Computed values

Compound & Symmetry & Method & Remark & ΔE$_{mix}$ vs. C2/m AsS and C2/m AsO [meV atom⁻¹] \\
\hline
triclinic As$_{4}$SO$_{3}$ & P1 & HSE06+D3(BJ) & doubtful: it includes the strain energy of another functional's geometry & 29.19 \\